We ran HSE06 on a substitutional Ge impurity at the Bi site (Ge_Bi) in Sc₄C₂Bi (space group R3̄m) (1 in 4) and found that its D(E) averaged from about 0.4 eV below to about 0.4 eV above E_F is 0.407 states/eV per atom.

We ran r2SCAN on InGa₆P₃NSb₃ (space group Cm) and found that its volume is 23 Å³/atom.

We ran r2SCAN+rVV10 on Fe substituting for Si in Ir2Si (space group Pnma) (1 in 8) and found that its D(E) averaged from about 0.4 eV below to about 0.4 eV above E_F is 0.467 states/eV per atom, its spin polarization near E_F is 5.67 %, its net magnetic moment of the simulation cell (spin only) is 4.345 Bohr magnetons and its highest spin magnetic moment among all atomic sites is 3.317 Bohr magnetons.

We ran PET-OMAD-S (machine-learned potential) on the neutral Al vacancy (V_Al) (site 1 of 3) in MoRu₄Al₃ (space group P4/mmm) (32-atom cell, from the pure elements) and found that its defect formation energy is 4.1 eV.

When SbSe2 (space group C2/m) is calculated with r2SCAN+D3(BJ), the effective mass of electrons is 0.30 m0.

We ran PBEsol+DMFT on a substitutional Ta impurity at the Ti site (Ta_Ti) in TiFe₄In (space group F4̄3m) (1 in 4) and found that its maximum dynamically screened moment of a d shell in the paramagnetic state is 1.322 Bohr magnetons and its maximum short-time (τ = 0) d-shell moment is 2.155 Bohr magnetons.

When the (0001) face of Co₂GaGe₂ (space group P3̄m1) (18.9 Å film) is calculated with rMS-RPBEl (remark: doubtful: it includes the strain energy of another functional's geometry), the E_surf is 1.2 J m-2.

We ran HSE12 on Cd₄Hg₃SeTe₆ (space group P1) and found that its calculated max. energy gap near E_F is 0.925 eV and its calculated occupied-unoccupied gap is 0.925 eV.

When a neutral Bi vacancy in Ag3GaBi3S8 (space group R-3m) (30-atom cell) is calculated with PBEsol, the D(E) averaged from about 0.4 eV below to about 0.4 eV above E_F is 0.484 states/eV per atom.

When Ga₅Sb₃Se₃ (space group Pmm2) is calculated with r2SCAN, the formation energy is -0.4 eV/atom.

We ran r2SCAN on the (001) face of TiMnSb (space group P4/nmm) (6.0 Å film) and found that its E_vac − E_F is 3.6 eV.

When a neutral Te antisite on the Cd site (Te_Cd) in CdHg₃Se₃Te (space group R3m) (32-atom cell) is calculated with r2SCAN (remark: doubtful), the net magnetic moment of the simulation cell (spin only) is 0.250 Bohr magnetons and the highest spin magnetic moment among all atomic sites is 0.075 Bohr magnetons.